DFT results

We ran DFT-LDA on Cr substituting for Si in Si (space group Ia-3) (1 in 64) (remark: doubtful: the moment doesn't fit the electron count, so bands are partly filled on this k-mesh) and found that its net spin magnetisation per cell is 2.27 μB and its largest atomic spin magnetic moment is 2.294 μB.

We ran DFT (PBEsol) on neutral Mn_In (site 1 of 2) in monoclinic MnIn₂S₂Se₂ (space group C2, monoclinic) (simulation box of 35 atoms) and found that its net spin magnetisation per cell is 29 μB and its largest atomic spin magnetic moment is 4.097 μB.

We ran r2SCAN meta-GGA on neutral Vac_W in tetragonal InGaWO₆ (space group P-42₁m, tetragonal) (simulation box of 36 atoms) and found that its net spin magnetisation per cell is 6 μB and its largest atomic spin magnetic moment is 0.889 μB.

When N_O in rhombohedral MgMnC₂O₆ (space group R-3, rhombohedral) (on 1 of 18 sublattice sites) is calculated with DFT (PBEsol), the net spin magnetisation per cell is 14 μB and the largest atomic spin magnetic moment is 4.310 μB.

We ran DFT (PBEsol) on Co substituting for Ge in D019 Fe3Ge (space group P63/mmc) (1 in 6) (remark: doubtful) and found that its net spin magnetisation per cell is 35.68 μB.

When Y substituting for Ba (10-fold site) in BaBS3 (space group P1) (1 in 6) is calculated with r2SCAN meta-GGA, the net spin magnetisation per cell is 1 μB and the largest atomic spin magnetic moment is 0.121 μB.

We ran DFT (PBEsol) on a neutral Ga vacancy (site 3 of 3) in Ga6PAs5 (space group P31m) (36-atom cell) (remark: doubtful) and found that its net spin magnetisation per cell is 0.226 μB and its largest atomic spin magnetic moment is 0.037 μB.

When P substituting for O in delafossite AgAlO2 (space group R-3m) (1 in 26) is calculated with DFT-LDA, the net spin magnetisation per cell is 1 μB and the largest atomic spin magnetic moment is 0.671 μB.

When Zn_Pd (site 2 of 5) in tetragonal MnPd₁₄Ga (space group P4/mmm, tetragonal) (on 1 of 28 sublattice sites) is calculated with r2SCAN meta-GGA (remark: doubtful), the net spin magnetisation per cell is 12.99 μB.

We ran HSE06 hybrid DFT on C_N in cubic NaBa₄B₃N₆ (space group Im-3m, cubic) (on 1 of 12 sublattice sites) and found that its net spin magnetisation per cell is 1 μB.

When Pb_Li (next to 4 Li and 4 Si) in cubic Li₂MgSi (space group F-43m, cubic) (on 1 of 32 sublattice sites) is calculated with TASK (remark: doubtful), the net spin magnetisation per cell is 0.238 μB and the largest atomic spin magnetic moment is 0.024 μB.

When neutral Vac_Al (site 3 of 4) in monoclinic ordered Ga₀.₂Al₀.₈N (space group Cm, monoclinic) (simulation box of 50 atoms) is calculated with MS0, the net spin magnetisation per cell is 3.001 μB and the largest atomic spin magnetic moment is 0.487 μB.